{"formula": "ordered Hf0.4Zr0.6S2", "case": "sulfur-site chlorine (site 2 of 5) in a sheet, 1 in 20", "xc": "revPBE", "remark": "doubtful", "total spin moment ms of the cell [μB]": 0.324, "maximum local spin moment [μB]": 0.054}
{"formula": "monoclinic ordered Hf0.5Ti0.5N", "sg": "C2", "case": "neutral vacancy on the titanium sublattice (site 1 of 3), 36-atom cell", "xc": "DFT-PBEsol", "average outward displacement of the defect's nearest neighbors [Å]": 0.083, "max. displacement of host atoms [Å]": 0.096}
{"formula": "zinc-blende BP", "sg": "F-43m", "xc": "GW (G0W0 from PBE)", "computed E_gap [eV]": 1.97, "observed": "band gap = 2.0 eV (zinc blende)"}
{"formula": "monoclinic Mo2SSe2Te", "sg": "P21/m", "case": "two-dimensional structure, 1 layer", "xc": "HSE06@PBE", "remark": "doubtful", "IP [eV]": 5.23}